The reaction C4H9S* → C4H8 + S* + H* at a full inhibitor layer of butanethiol (bound by BuSH + OH* → C4H9S* + H2O; 2.7 per nm²) on amorphous TiO2 with 4.1 OH per nm² (1.46 nm² cell) was studied in transition-state theory on r²SCAN+rVV10 (remark: this method missed its lab check on layers' densities and losses; one patch of a glass that a learned potential made; with estimated vibrations), where its log10 of the forward-reaction A-factor (in 1/s) at 250 °C equals 12.7 and its log10 of the first-order rate constant of the forward reaction in s⁻¹ at 250 °C equals -6.8.